Calculated properties

Compound  Symmetry  Functional  Result
ZnCd3S4  Pm-3m  DFT-HSE06  Γ-point frequency of the computational cell's topmost phonon branch 267.9 cm^-1
Ga2Al4N5As  Cm  DFT-PBEsol  E_f -0.84 eV/atom